Computed values

crystal & system & method & remark & result \\
\hline
Ti substituting for Al at the Σ5 (310)[001] symmetric tilt grain boundary in L1_2-Al3Sc & on an Al site at a distance of 2.5 Å from the grain boundary plane, 1 solute atom per 1.06 nm² of boundary & r²SCAN & not checked against measurements & impurity segregation energy with respect to a substitutional lattice site in bulk Al3Sc (negative if bound) -0.69 eV \\
Si substituting for Sc at the coincidence interface of Al3Sc(111) with N-terminated TiN(111) & one solute atom per 0.87 nm², matched at 1:4 surface cells, rotated by 0°, TiN strained by -3.4% and -3.4% & RPBE & not checked against measurements; an idealized interface, with no sites tried inside the TiN & solute segregation energy to the energetically preferred site from a substitutional site in bulk Al3Sc (negative if bound) -0.67 eV \\